DFT results

bixbyite indium sesquioxide, substitutional N impurity at the O site complexed with a substitutional F impurity at the O site, charge +1, spin 1/2, about C1 symmetry, nucleus: In with 5 O at 2.17 to 2.21 Å and 1 N at 2.21 Å, 2.21 Å from the atom with the most spin; DD-PBE0 on HSE06 geometries (remark: the isotropic part lacks core polarization); isotropic part of the ¹¹⁵In hyperfine interaction -152 MHz; ¹¹⁵In anisotropic HF coupling A_aniso (A∥ = A_iso + 2A_aniso) -2.29 MHz